## NiAu4Cu5(110) surface (space group P4/mmm, tetragonal), 6.2 Å film
optPBE-vdW results
work function: 5.14 eV

## Sc6PtTe2 (space group P-62m), (10-10) surface, 20.1 Å film
r2SCAN meta-GGA results
work function: 3.34 eV

## Pd2AgGa(110) surface (space group P4/mmm, tetragonal), 8.2 Å film
HSE12s results
remark: doubtful
work function: 4.55 eV

## NbNi4(001) surface (space group Imma, orthorhombic), 18.3 Å film
DFT (PBEsol) results
work function: 4.89 eV

## YHf5N6(010) surface (space group C2/m, monoclinic), 9.6 Å film
r2SCAN+SOC results
work function: 3.37 eV

## BaCaPt(100) surface (space group P4/nmm, tetragonal), 7.1 Å film
HSE06 hybrid DFT results
work function: 2.58 eV

## Ti2Al(10-10) surface (space group P-62m, hexagonal), 4.3 Å film
DFT-LDA results
work function: 3.54 eV

## MoNi5(10-10) surface (space group P-62m, hexagonal), 11.3 Å film
HSE06 hybrid DFT results
work function: 4.75 eV